[PBEsol, on the structure from r2SCAN] rubidium ozonide (P2₁/c, No. 14): PBEsol high-frequency dielectric constant = 2.58